Computed values

cubic intermetallic ZrRhNiIn (F-43m), Cd_In center, on 1 of 8 sublattice sites | optB86b-vdW (remark: doubtful: it includes the strain energy of another functional's geometry) | ΔE_sub 0.51 eV
delafossite CuInO2 (R-3m), Pd substituting for Cu, 1 in 7 | HSE06 (remark: doubtful: it includes the strain energy of another functional's geometry) | ΔE_sub 0.96 eV
rhombohedral intermetallic Mg4Pt3 (R-3m), Ni_Pt center (14-fold site), on 1 of 12 sublattice sites | PBEsol | ΔE_sub 1.32 eV
tetragonal magnesium lanthanum rhodium silicide (MgLaRhSi2) (I-4m2), Zn_Si center, on 1 of 10 sublattice sites | r²SCAN+SOC (remark: doubtful: it includes the strain energy of another functional's geometry) | ΔE_sub 1.24 eV
ZrPdNiSn (F-43m), Hf substituting for Zr, 1 in 8 | PET-MAD-S 1.6 (machine-learned potential) | ΔE_sub 0.13 eV
tetragonal lanthanum palladium phosphide (LaPd5P) (P4/mmm), Se_P center, on 1 of 4 sublattice sites | MACE-MPA-0 (machine-learned potential) | ΔE_sub 1.04 eV
HfZrTaSe6 (P3m1), Cl substituting for Se (site 2 of 6), 1 in 24 | HSE06+D3(BJ) (remark: doubtful: it includes the strain energy of another functional's geometry) | ΔE_sub -0.28 eV
monoclinic intermetallic PtPd2Au (C2/m), In_Au center, on 1 of 9 sublattice sites | r2SCAN | ΔE_sub -1.38 eV